compound  space group  system  method  remark  electron affinity [eV]  lab value
TiGe₂O₆(001)  No. 5  slab thickness = 5.9 Å  PBE  -  5.00  -
VF4  -  sheet  LDA  -  6.93  -
Ga₂AlNP₂(010)  No. 8  slab thickness = 3.7 Å  PBE  -  3.58  -
ordered InAs₀.₆Sb₀.₄(100)  No. 119  slab thickness = 8.9 Å  LDA  -  4.18  -
In₂Ga₂TeSe₃  -  nanosheet  HSE06  doubtful  3.70  -
Rb₃Bi  -  (0001) slab, thickness t ≈ 12 Å  WC  -  2.05  -
LaLuO3  P21/m  (001) surface, 13.3 Å film  PBE0@PBE  -  0.75  -
WMo3S8  Cm  sheet, 1 layer  PBE  -  4.21  -
rock-salt PbTe  Fm-3m  (110) surface, 18.6 Å film  r2SCAN  -  3.90  PbTe (cubic, Fm-3m): electron affinity = 4.6 eV (298 K)
Al4GeO8  C2/m  (001) surface, 15.1 Å film  vdW-DF-cx  -  4.78  -
TaNO  C2/m  (001) surface, 6.4 Å film  PBEsol  -  4.18  -
WSeTe  -  nanosheet  r2SCAN  doubtful  4.08  -
Si₃GeSn₂(010)  No. 8  4.1 Å film with H-terminated surfaces  PBE  -  3.17  -
GeZrO₄(010)  No. 65  slab thickness = 6.7 Å  PBE  -  5.76  -
AlN(101̄0)  -  slab thickness = 10.8 Å  LDA  -  2.98  AlN (wurtzite, P63mc): electron affinity = 1.9 eV (298 K)
SnBiSbTe₄  No. 160  nanosheet, 1-layer slab  PBE  doubtful  4.19  -
SbI3  -  sheet  PBE  -  4.17  -
ordered Ge₀.₇₅Si₀.₂₅(112̄0)  No. 156  8.0 Å film with H-terminated surfaces  revPBE  -  3.06  -
La3YO6  P3m1  (11-20) surface, 3.8 Å film  PBEsol  -  1.41  -
rutile HfO₂(001)  -  slab thickness = 8.1 Å  PBEsol  -  2.08  HfO2 (phase not stated): electron affinity = 2.5 eV
HfSn₂Se₆  No. 12  nanosheet, 1-layer slab  optB88-vdW  -  5.95  -
ordered PbS₀.₅Se₀.₅(112̄0)  No. 166  slab thickness = 10.6 Å  r2SCAN  -  4.25  -
MoS2  -  sheet  LDA  -  4.35  -
Bi₂InSbS₆  No. 8  nanosheet, 2-layer stack  vdW-DF-cx  doubtful  5.34  -